{"compound": "Cs2PoI6", "space_group": "#225", "system": "(111) facet, 20.3 Å film", "method": "HSE06", "specific surface energy [J/m2]": 0.04}
{"compound": "CrIr5", "space_group": "#65", "system": "(010) facet, 22.7 Å film", "method": "r²SCAN", "remark": "doubtful: it includes the strain energy of another functional's geometry", "specific surface energy [J/m2]": 2.94}
{"compound": "Sc2TiO5", "space_group": "#63", "system": "(001) facet, 10.0 Å film", "method": "HSE03", "remark": "doubtful: it includes the strain energy of another functional's geometry", "specific surface energy [J/m2]": 1.00}
{"compound": "Fe3Ni", "space_group": "R-3m", "system": "(0001) surface, 4.8 Å film", "method": "MEAM (force field)", "specific surface energy [J/m2]": 2.40}
{"compound": "MgHgO2", "space_group": "C2/c", "system": "(001) surface, 8.0 Å film", "method": "LDA", "remark": "doubtful: it includes the strain energy of another functional's geometry", "specific surface energy [J/m2]": 0.52}
{"compound": "CaAuZn3", "space_group": "#107", "system": "(100) facet, 4.1 Å film", "method": "HSE06", "remark": "doubtful: it includes the strain energy of another functional's geometry", "specific surface energy [J/m2]": 0.87}
{"compound": "Pt5Cu", "space_group": "P4/mmm", "system": "(110) surface, 7.8 Å film", "method": "HSE06", "remark": "doubtful: it includes the strain energy of another functional's geometry", "specific surface energy [J/m2]": 1.92}
{"compound": "CoNi3", "space_group": "#44", "system": "(100) facet, 6.1 Å film", "method": "PBEsol", "specific surface energy [J/m2]": 2.78}
{"compound": "MgSc2Au2", "space_group": "#127", "system": "(100) facet, 15.3 Å film", "method": "PBEsol", "specific surface energy [J/m2]": 1.54}
{"compound": "Cs2NaScH6", "space_group": "#225", "system": "(110) facet, 12.5 Å film", "method": "PET-MAD-S 1.6 (machine-learned potential)", "specific surface energy [J/m2]": 0.40}
{"compound": "In2GaAl2As5", "space_group": "#44", "system": "(010) facet, 6.2 Å film", "method": "r2SCAN+D4", "specific surface energy [J/m2]": 0.85}
{"compound": "HfTi2V2N5", "space_group": "#139", "system": "(001) facet, 10.6 Å film", "method": "r²SCAN", "specific surface energy [J/m2]": 1.29}
{"compound": "Sr2Zn3O5", "space_group": "#71", "system": "(010) facet, 6.3 Å film", "method": "r²SCAN", "specific surface energy [J/m2]": 0.86}
{"compound": "Ba2Au2Sn", "space_group": "#71", "system": "(010) facet, 9.6 Å film", "method": "HSE06", "remark": "doubtful: it includes the strain energy of another functional's geometry", "specific surface energy [J/m2]": 0.45}
{"compound": "Zn6S5Se", "space_group": "#157", "system": "(10-10) facet, 11.4 Å film", "method": "r2SCAN+SOC", "remark": "doubtful: it includes the strain energy of another functional's geometry", "specific surface energy [J/m2]": 0.48}
{"compound": "Ni6Ge2Si", "space_group": "#189", "system": "(10-10) facet, 11.1 Å film", "method": "LDA", "remark": "doubtful: it includes the strain energy of another functional's geometry", "specific surface energy [J/m2]": 2.24}
{"compound": "NbAuSe2", "space_group": "P63/mmc", "system": "(10-10) surface, 8.9 Å film", "method": "optB88-vdW", "remark": "doubtful: it includes the strain energy of another functional's geometry", "specific surface energy [J/m2]": 0.89}
{"compound": "Zr2Ga", "space_group": "#194", "system": "(10-10) facet, 4.2 Å film", "method": "PBEsol", "specific surface energy [J/m2]": 2.03}
{"compound": "ZrPd2Ag", "space_group": "#123", "system": "(110) facet, 9.7 Å film", "method": "r²SCAN", "specific surface energy [J/m2]": 1.34}
{"compound": "Mg2IrZn2", "space_group": "C2/c", "system": "(001) surface, 13.2 Å film", "method": "BLYP", "remark": "doubtful: it includes the strain energy of another functional's geometry", "specific surface energy [J/m2]": 0.98}
{"compound": "NbRh2Zn", "space_group": "#139", "system": "(100) facet, 8.1 Å film", "method": "PET-MAD-S 1.6 (machine-learned potential)", "specific surface energy [J/m2]": 2.17}
{"compound": "ScCoCuIn", "space_group": "#216", "system": "(110) facet, 6.6 Å film", "method": "r²SCAN", "remark": "doubtful: it includes the strain energy of another functional's geometry", "specific surface energy [J/m2]": 1.48}
{"compound": "Ca4IrCu", "space_group": "C2/c", "system": "(001) surface, 10.6 Å film", "method": "LDA (VWN)", "remark": "doubtful: it includes the strain energy of another functional's geometry", "specific surface energy [J/m2]": 0.86}
{"compound": "Pd2Au3Sn2", "space_group": "#12", "system": "(100) facet, 9.2 Å film", "method": "PET-OMat-S (machine-learned potential)", "specific surface energy [J/m2]": 0.77}